Q: What does one-shot HSE06 on r²SCAN+rVV10 orbitals and geometries give for a Pca2_1 Hf0.5Zr0.5O2 (101) slab in vacuum (8 cation layers) (2 H2O adsorbed per side and 1 H⁺ moved to the negative side from the positive side for every 37 Å², alternately stacked Hf and Zr planes, polar direction parallel to c) (remark: not checked against measurements; sensitive to the arrangement of H)?
A: The shift in bulk-based ionization potential from the bare-slab value (averaged over both surfaces) is -0.51 eV.